DFT results

Formula & Space group & System & Method & Remark & Result \\
\hline
orthorhombic ZnAg6Si & #25 & - & PBE+D3(BJ) & - & density of states within about 0.2 eV of the Fermi energy 0.253 states/eV per atom \\
orthorhombic BaF2 & Pnma & - & LDA & - & effective mass of electrons 0.45 m_e \\
rhombohedral AlGaSc2O6 & #146 & ε_biax = -1.5% in the (0001) plane & HSEsol & - & calculated lowest direct bandgap 6.453 eV \\
trigonal Bi2Se & #164 & - & PBE+D3 & - & density of states within about 0.4 eV of the Fermi energy 0.450 states/eV per atom \\
trigonal Mo2HfCN2 & #164 & - & PBEsol & - & formation energy -0.74 eV atom⁻¹ \\
hexagonal MoSSe & #187 & ε_biax = -0.8% in the (0001) plane & GFN1-xTB (tight binding) & doubtful: it relaxed to a cell whose proportions differ from the given one's by over 8% & atomic volume 18.7 Å^3/atom \\
monoclinic PtVTe4 & #10 & - & PBE+D3(BJ) & - & formation energy -0.28 eV atom⁻¹ \\
hcp Cu & - & [11-20] axis strained uniaxially by +3% & r2SCAN & - & density of states within about 0.2 eV of the Fermi energy 0.311 states/eV per atom; mean Fermi speed 10.10 10⁵ m/s; strain energy 4.257 meV atom⁻¹; uniaxial tensile stress (negative in compression) 3.704 GPa \\
orthorhombic ordered W0.6Mo0.4 & #69 & -3% (001) biaxial strain, out-of-plane dimension fixed & PET-MAD-S 1.6 (machine-learned potential) & - & strain energy 46.37 meV atom⁻¹; direction-averaged in-plane stress σ_ip (positive for tension) -16.46 GPa \\
In2GaAlS6 & R3 & at 1 GPa & GW (G0W0 from PBE) & - & calculated band gap 1.50 eV \\
orthorhombic GaCuSTe & #24 & -2.4% (010) biaxial strain, out-of-plane dimension fixed & PBE & - & effective mass of electrons 0.07 m_e \\
cubic NiSc2Se4 & #227 & - & PBE & not the ground state & calculated band gap 0.00 eV \\
monoclinic W4Ti & #12 & - & LDA & - & density of states within about 0.2 eV of the Fermi energy 0.584 states/eV per atom \\
orthorhombic Ni2Hf3Si3 & #63 & ε_biax = -0.8% in the (010) plane & SevenNet-0 (machine-learned potential) & - & strain energy 0.884 meV atom⁻¹; direction-averaged in-plane stress σ_ip (positive for tension) -1.162 GPa \\
Cs2SnICl5 & I4mm & +1.5% biaxial strain in the (100) plane & HSE06@PBE & - & calculated band gap 2.70 eV \\
monoclinic Ti2SrBaO6 & #8 & ε_biax = -1% in the (001) plane & PBEsol & - & strain energy 1.229 meV atom⁻¹; direction-averaged in-plane stress σ_ip (positive for tension) -1.870 GPa \\